Calculated properties

compound	system	theory	remark	result
an extra In atom in hydrogenated amorphous silicon carbonitride (SiCN:H) with 39% H	charge +1, Fermi level at mid-gap, mean over cells' lowest sites	r2SCAN+rVV10 on r2SCAN geometries	not checked against measurements; the glass is a bond-switching model; the glass settled further in some cells	solution energy (against bulk In) 1.30 eV; solution energy (against a free In atom) -1.34 eV
clean AlN(10-10)	surface Al atom (bonded to 3 N, and to F of the adsorbate; 0.1 Å above the adsorbate-free surface's top heavy atom; one of 2 alike) beside reacted NF3 (split into N (on N) and 3 × F (on Al)), adsorbed at a surface density of 1.08 × 10¹⁴ per cm²	r2SCAN ΔSCF on r2SCAN+rVV10 geometries	its lab check passed, but had no case like this; other products may be lower	core-level Al 2p3/2 binding-energy shift (relative to the substrate's own line) 0.64 eV; initial-state part of the Al 2p3/2 shift (relative to the substrate's own line) 0.13 eV; final-state (screening) part of the Al 2p3/2 shift (relative to the substrate's own line) 0.51 eV